According to BEEF-vdW on rescaled rev-vdW-DF2 geometries, Rh substituted for one Ta atom 3.7 Å beneath the N-terminated (10-11) surface of ε-TaN (remark: the same calculation in rev-vdW-DF2 missed its lab check on pure metals; metastable, as a structure with a displaced host atom lies lower) has a ΔE_sub (Rh from Rh(s), Ta to Ta(s)) of 4.18 eV.

According to RPBE on r2SCAN geometries, Zr migration by the vacancy mechanism in Ru2Al3 [I4/mmm] (on Al's site, paired with a vacancy of Al) (remark: not checked against measurements; a lower, disordered structure isn't counted) has a vacancy–solute binding energy, positive for attraction of 0.02 eV.

At the HSE06//r2SCAN+rVV10 level, the removal of one surface atom as GaF3(g) on F-for-OH exchanged GaN(10-10) at 4.1 per nm², with one OH on each top Ga and one H on each top N before the exchange (A = 0.99 nm² per surface cell) (remark: not checked against measurements; an upper bound) shows an energy of removal at the most favourable site found, using surface ligands where any are needed of 6.25 eV.

At the r2SCAN+rVV10 level, bulk diffusion of H in Ru (remark: the same calculation in r2SCAN missed its lab check) shows an overall diffusion activation energy (migration plus any defect formation) of 0.54 eV.

At the PBEsol on r2SCAN geometries level, vacancy-mediated Fe diffusion in Ti3SiC2 [P6_3/mmc] (occupying the Si lattice site, associated with a missing Si atom) (remark: not checked against measurements; a lower path may be missing; activation energies built on it missed their lab check) shows a barrier to migration parallel to the (001) plane of 0.93 eV and a maximum saddle-point energy of the dopant-moving jumps, with the lowest dopant–vacancy pair as zero of 0.56 eV.

According to DD-RSH-CAM, Er on Te's site in α-TeO2 [P41212] (remark: the host's gap may be too wide; this method missed its lab check; 4f levels left out) has a (2+/3+) thermodynamic transition level above the valence band edge of 0.57 eV, a (2+/3+) thermodynamic transition level below the conduction band edge of 4.40 eV, a (−/2+) thermodynamic transition level above the valence band edge of 1.43 eV and a (−/2+) thermodynamic transition level below the conduction band edge of 3.54 eV.

At the r2SCAN level, Zn on In's site in bixbyite In2O3 [Ia-3] (C2-symmetric In site, neutral, 1 unpaired electron) (remark: sensitive to a small gap between the defect's levels) shows a Zn–O stretching force constant for the 2 nearest O neighbors of 3.2 eV/Å², a radial force constant per pair for the 3rd to 4th shortest Zn–O distances of 0.7 eV/Å² and a radial spring constant between zinc and the 5th to 6th closest oxygen atoms of -0.1 eV/Å².

At the r2SCAN level, the complex formed by H in an interstitial position and Hf incorporated on the La sublattice in hexagonal La2O3 [P-3m1] (charge-state-specific ground-state geometry) (remark: not checked against measurements) shows a lowest of the three principal elastic dipole components, charge +2, Fermi level pinned to the VBM (positive = lattice dilation) of -5.1 eV, an elastic dipole P_mid (intermediate eigenvalue, positive for outward expansion of the crystal), charge +2, EF = VBM of -1.3 eV and a largest elastic dipole eigenvalue at charge +2, Fermi energy at the valence-band maximum (positive if the lattice expands) of 5.7 eV.

According to transition-state theory on HSE06-D3(BJ)//r2SCAN+rVV10, the etch step (*N)2(*NH)TiF + HF(g) + H2O(g) → (*N)2TiF2···*NH2 + H2O(g) (HF adding across the Ti-N back bond (to *NH), with H2O as the proton's relay; Ti in place of the reacting Si atom) on β-Si3N4(0001) (NH2: 6.0 nm⁻², NH: 6.0 nm⁻²) (1.50 nm² slab model) (remark: r2SCAN+rVV10 missed its lab check on barriers; a lower path may exist) has a log10 of the forward rate constant (s⁻¹) at 25 °C, starting from the adsorbed reactant of -4.1, a log10 of the forward rate constant (s⁻¹) at 250 °C, starting from the adsorbed reactant of 3.2 and a log10 of the forward rate constant (s⁻¹) at 600 °C, starting from the adsorbed reactant of 7.1.

According to r2SCAN, the complex formed by Sn incorporated on the Hf sublattice and Si incorporated on the Hf sublattice in monoclinic HfO2 (charge-state-specific ground-state geometry) (remark: not checked against measurements) has a relaxation volume ΔV_rel of the +1 charge state, Fermi energy at the valence band edge of 3.4 Å^3 and a relaxation volume ΔV_rel of the +1 charge state, Fermi energy at the conduction band edge of 4.3 Å^3.

At the DD-r2SCAN level, the complex formed by Sb on a lattice site and P on a lattice site in diamond-cubic Ge (total magnetic moment 0 μB for q = +2 and 1 μB for q = +1) (remark: one charge is never the lowest (negative U); the pair isn't bound at some charges) shows a configuration-coordinate difference ΔQ between the q = +2 and q = +1 equilibrium geometries of 2.59 amu^½ Å and a largest atom displacement on changing charge state, +2/+1 of 0.23 Å.

According to RPBE, SrF2 [Fm-3m] (C1 (fluorite) structure, fully relaxed tensile deformation in the [110] direction) (remark: not checked against measurements; in r2SCAN an instability sets in before the peak) has an engineering strain at the peak of the tensile stress–strain curve of 22.5 %.